| Compound | Space group | Case | Theory | Result |
|---|---|---|---|---|
| Ba4BiO6 | R-3c | -1.2% biaxial strain in the (10-10) plane | BLYP | average DOS within approximately ±0.4 eV of the Fermi level 0.236 states/eV per atom |
| Hf3Sn5C4S2O2 | Pm | - | DFT (PBEsol) | average DOS within approximately ±0.4 eV of the Fermi level 0.179 states/eV per atom |
| La3YAu4Pb4 | C2/m | - | BEEF-vdW | average DOS within approximately ±0.4 eV of the Fermi level 0.507 states/eV per atom |
| L12 LuGa3 | - | - | DFT (PBEsol) | average DOS within approximately ±0.4 eV of the Fermi level 0.375 states/eV per atom; maximum zone-centre phonon frequency ω_max of the modelled cell 197.7 1/cm |